First-principles data

* hydroxylated α-Al2O3(0001), with 15.3 bridging OH per nm², band of the O-H stretch of weakly hydrogen-bonded OH bonded to two Al (mixed with the O-H stretch of hydrogen-bonded OH bonded to two Al; one mode per cell) at the reacting site after the step O-H* + MoF6 → O-MoF5* + HF, 1.4 nm² cell: rev-vdW-DF2 (remark: the product may have lower forms) mean bond length ⟨r⟩ of the stretching bonds 0.973 Å
* aqueous conversion of C3H6NO2S⁻ (singlet, protonated at thiol S) to C3H6NO2S⁻ (singlet, protonated at amine N), ligand, in any protonation state: L-cysteinate: PBE0-D3(BJ)/SMD//B3LYP-D4 with no outer waters (remark: not checked against measurements) standard Gibbs energy change (ΔG°, 25 °C) 19.1 kJ mol⁻¹
* surface reaction MoO2(CH3)Cl_ads → MoO2Cl_ads + CH3_ads over Mo(321): rev-vdW-DF2 (remark: this method missed its lab check; the barrier may be too low, as DFT didn't follow the whole path) activation barrier relative to the adsorbed reactant 0.24 eV
* Al5Mo in R-3c, stoichiometric composition: PBEsol + transition-state theory with r2SCAN vibrations (remark: the same calculation in r2SCAN missed its lab check on diffusion in compounds; a lower path may exist) local Arrhenius slope −kB ∂ln D/∂(1/T) at 300 °C for net-transport, non-tracer D of Al within the basal plane 1.38 eV, log10[D_Al (cm² s⁻¹)] for net mass transport, not tracer diffusion, at 100 °C, ⊥ c -20.3, log10[D_Al (cm² s⁻¹)] for net mass transport, not tracer diffusion, at 300 °C, ⊥ c -13.8, log10[D_Al (cm² s⁻¹)] for net mass transport, not tracer diffusion, at 400 °C, ⊥ c -12.0
* CoSi2(111) (bare, Si-Co-Si termination), C atom (in C2H5; bonded to 2 H and C, and to Si of the surface; one of 2 alike) of reacted AlEt3 (split into C2H5Al (on Co and Si) and 2 × C2H5 (on Si)), at a coverage of 0.91/nm²: RPBE ΔSCF on r2SCAN+rVV10 geometries (remark: not checked against measurements; other products may be lower) core-level C 1s binding-energy shift (relative to C bonded to 2 H, C and Al in gaseous AlEt3, after adding the adsorbate-free surface's work function) -0.81 eV
* adsorbed SiF2CH3 on Si-terminated Mo3Si(110): rev-vdW-DF2 sum of net atomic Bader charges over the adsorbate -0.24 e, ΔΦ (after minus before adsorption) at one adsorbate per 1.35 nm² 0.48 eV, largest harmonic frequency of the adsorbed species 3018 cm⁻¹
* gaseous Hf(NEtMe)3, name: tris(ethylmethylamido)hafnium: binary-encounter-Bethe (BEB) theory on Hartree-Fock orbitals with an ωB97M-V threshold (remark: not checked against measurements; Hartree-Fock's electronic state may differ from DFT's) total cross section for ionization by electron impact at 50 eV 33.7 Å², total cross section for ionization by electron impact at 70 eV 35.7 Å², total cross section for ionization by electron impact at 100 eV 34.7 Å², total cross section for ionization by electron impact at 200 eV 27.5 Å², total cross section for ionization by electron impact at 500 eV 16.1 Å², total cross section for ionization by electron impact at 1000 eV 9.77 Å²
* free-standing Hf0.5Zr0.5O2 slab (parent phase: tetragonal P42/nmc, orientation: (110), cation layers: 6), top and bottom each with 1 replacement(s) of one O by 2 F per 26 Å² cell, alternating atomic layers of Hf and Zr, (hkl) in the 3.6 × 3.6 × 5.2 Å setting: r2SCAN+rVV10 (remark: not checked against measurements; it may have no barrier to the lower form; only metastable) percentage change from bulk in the separation of cation layers 1 and 2 (labelled from the surface whose vacuum level is higher) 2.6 %, percentage change from bulk in the separation of cation layers 2 and 3 (labelled from the surface whose vacuum level is higher) -0.2 %, percentage change from bulk in the separation of cation layers 3 and 4 (labelled from the surface whose vacuum level is higher) 0.6 %, percentage change from bulk in the separation of cation layers 4 and 5 (labelled from the surface whose vacuum level is higher) -0.4 %, percentage change from bulk in the separation of cation layers 5 and 6 (labelled from the surface whose vacuum level is higher) 2.7 %